Calculated properties

* Zr3WSe6 (R-3): PET-OMat-S (machine-learned potential) c44 69.41 GPa, Poisson's ratio (Voigt–Reuss–Hill average) 0.258, aggregate compressional wave velocity VP 4.364 km/s, shear sound speed (polycrystalline) 2.494 km/s, elastic Debye temperature θD 293.0 K
* Nb₃Ag (P4/nmm, #129): PET-OMat-S (machine-learned potential) c44 15.21 GPa, Poisson's ratio (Voigt–Reuss–Hill average) 0.415, aggregate compressional wave velocity VP 4.491 km/s, shear sound speed (polycrystalline) 1.709 km/s, elastic Debye temperature θD 219.4 K
* FeIr₃ (Pm3̄m, #221), on the lattice of UIr3: hybrid DFT (HSE06) c44 116.3 GPa, largest local magnetic moment (spin contribution) 3.805 μB, Poisson's ratio (Voigt–Reuss–Hill average) 0.256, aggregate compressional wave velocity VP 3.944 km/s, shear sound speed (polycrystalline) 2.259 km/s, elastic Debye temperature θD 296.6 K
* In2Sb5 (R-3m): PET-OMAD-S (machine-learned potential) c44 9.82 GPa, Poisson's ratio (Voigt–Reuss–Hill average) 0.420, aggregate compressional wave velocity VP 2.860 km/s, shear sound speed (polycrystalline) 1.064 km/s, elastic Debye temperature θD 121.1 K
* Ta3TiC2Si2 (P3m1): PET-OMat-S (machine-learned potential) c44 163.3 GPa, Poisson's ratio (Voigt–Reuss–Hill average) 0.265, aggregate compressional wave velocity VP 5.891 km/s, shear sound speed (polycrystalline) 3.331 km/s, elastic Debye temperature θD 462.2 K
* Ni₅GeAs (P4/mmm, #123): PET-OMat-S (machine-learned potential) c44 98.36 GPa, Poisson's ratio (Voigt–Reuss–Hill average) 0.327, aggregate compressional wave velocity VP 5.560 km/s, shear sound speed (polycrystalline) 2.817 km/s, elastic Debye temperature θD 407.9 K
* MgSc₂Ni (P4/mmm, #123): PET-OMat-S (machine-learned potential) c44 45.25 GPa, Poisson's ratio (Voigt–Reuss–Hill average) 0.281, aggregate compressional wave velocity VP 5.357 km/s, shear sound speed (polycrystalline) 2.957 km/s, elastic Debye temperature θD 362.8 K
* MgY₂Ni₉ (R3m, #160): SevenNet-0 (machine-learned potential) c44 48.25 GPa, Poisson's ratio (Voigt–Reuss–Hill average) 0.336, aggregate compressional wave velocity VP 5.311 km/s, shear sound speed (polycrystalline) 2.643 km/s, elastic Debye temperature θD 367.3 K